{"formula": "PdIn₂F₅", "sg": "No. 123", "case": "-1% isotropic strain within the (001) plane", "xc": "PET-OMat-S (machine-learned potential)", "energy relative to the unstrained cell [meV/atom]": 0.432, "mean in-plane stress, positive in tension [GPa]": -0.353}
{"formula": "Fe₅Pb", "sg": "No. 65", "xc": "MVS", "net magnetic moment [μB per atom]": 2.25}
{"formula": "Pt₂Al₃", "sg": "No. 164", "case": "[0001]–[11̄00] shear strain: +2.25%", "xc": "HSE03", "calculated band gap [eV]": 0.00}
{"formula": "HfIr₅Al₄", "sg": "No. 123", "case": "[001] axis strained uniaxially by +2.25%", "xc": "M06-SX", "density of states within about 0.2 eV of the Fermi level [states/eV per atom]": 0.107}